gaseous Hf(NMe2)3(OH)⁺ (doublet, cation of: tris(dimethylamido)(hydroxo)hafnium) was studied in ωB97X-D3(BJ), where its distance from the Hf centre to the nearest ligand N atom equals 1.997 Å, its maximum centre-to-ligand Hf–N distance equals 2.236 Å, its Hf–O separation equals 1.922 Å, its smallest N–Hf–N bond angle equals 98 degrees, its maximum N–Hf–N valence angle equals 115 degrees and its smallest N–Hf–O bond angle equals 105 degrees.
The reaction Ni(CNCH3)* + 2 Cl* → Ni vacancy + NiCl2(CNCH3)(g) at a top Ni atom (originally bonded to 5 Cl) on NiCl2(10-14) (simulation cell with a 1.44 nm² cross-section parallel to the surface) was studied in r²SCAN+rVV10 (remark: not checked against measurements; another spin state is close in energy), where its etch product desorption energy equals 3.22 eV.